DFT results

Calculations on the (010) surface of ordered Sn<sub>0.5</sub>Si<sub>0.5</sub>O<sub>2</sub> (No. 65) (13.0 Å film) with PBEsol yield an electron affinity (EA) of 5.98 eV.
With LDA, we obtain for a sheet of WMoS2Se2 (Cm) (1 layer) a cleavage energy E<sub>cl</sub> of 0.32 J m⁻².
Calculations on the (111) surface of fluorite-type cobalt disilicide (No. 225) (9.2 Å film) with PBE yield an electronic DOS in a window of about ±0.2 eV centered on the Fermi energy of 0.649 states/eV per atom.
With SevenNet-0 (machine-learned potential), we obtain for GeTiO<sub>4</sub> (No. 65) an E<sub>f</sub> of -2.36 eV per atom.
With PBEsol, we obtain for a (001) film of HfTa2C3 (about 10 Å thick ({110} on the underlying cubic axes), with W for the outermost Ta) a work function of 4.66 eV.
Calculations on MgZnBr4 (P2/m) with PBE+D3(BJ) yield a m<sub>e</sub>* of 0.35 m0.
With SevenNet-0 (machine-learned potential), we obtain for ordered Sn<sub>0.375</sub>Si<sub>0.375</sub>Ge<sub>0.25</sub> (No. 1) a mixing energy relative to Sn<sub>3</sub>Ge<sub>5</sub> and Sn<sub>3</sub>Si<sub>5</sub> in the R3 structure of -1.448 meV per atom.
With PBEsol, we obtain for a neutral Sb vacancy (site 6 of 8) in In3Ga5Sb8 (Pm) (32-atom cell) a calculated occupied-unoccupied gap of 0.000 eV.